Simulation summary

glassy WO₃, reaction W-O + H2S → W-SH + H-O of one molecule with one W-O bond, at one 1.81 Å bond picked as typical, with the attacked W bonded to 4 O, and the leaving O to 2 W at an angle of 124° to the bond / rev-vdW-DF2 on r2SCAN+rVV10 geometries (remark: not checked against measurements; a learned potential made the glass; its cells are open ones, with large voids; the search is unsure in glasses with a metal) / pre-reactive complex energy relative to the separated reactants (free molecule and empty glass) -0.42 eV
amorphous GeSe, reaction Ge-Se + CH3OH → Ge-OCH3 + H-Se of one molecule with one Ge-Se bond, at one 2.4 Å bond picked as typical, with the attacked Ge bonded to 2 Se and 2 Ge, and the leaving Se to 2 Ge at an angle of 96° to the bond / r2SCAN on r2SCAN+rVV10 geometries (remark: not checked against measurements; a learned potential made the glass) / pre-reactive complex energy relative to the separated reactants (free molecule and empty glass) -0.34 eV
amorphous SiO₂ (OH/Si = 1/6, modeled as Si₃₆O₇₅H₆), reaction Si-OH + HBr → Si-Br + H2O of one molecule with one Si-OH bond, at one 1.61 Å bond picked as typical, with the attacked Si bonded to 4 O, and the leaving O to 1 H and 1 Si at an angle of 120° to the bond / r2SCAN+rVV10 (remark: not checked against measurements; the glass is a bond-switching model) / pre-reactive complex energy relative to the separated reactants (free molecule and empty glass) 0.79 eV
glassy Hf₂Si₂O₅N₂, reaction Si-N + HBr → Si-Br + H-N of one molecule with one Si-N bond, at one 1.75 Å bond picked for a low transition state and as typical, with the attacked Si bonded to 2 O and 2 N, and the leaving N to 3 Si at angles of 110° and 120° to the bond / r2SCAN+rVV10 (remark: not checked against measurements; a learned potential made the glass; other bonds change too; the search is unsure in glasses with a metal) / pre-reactive complex energy relative to the separated reactants (free molecule and empty glass) 1.38 eV
non-crystalline SiC hydrogenated to 42 at.% H (cell formula Si₄₀C₄₄H₆₀), reaction Si-C + HCl → Si-Cl + H-C of one molecule with one Si-C bond, at one 1.88 Å bond picked for a low transition state, with the attacked Si bonded to 3 C and 1 Si, and the leaving C to 2 H and 2 Si at angles of 111°, 111° and 112° to the bond / r2SCAN on r2SCAN+rVV10 geometries (remark: not checked against measurements; the glass is a bond-switching model) / pre-reactive complex energy relative to the separated reactants (free molecule and empty glass) -0.06 eV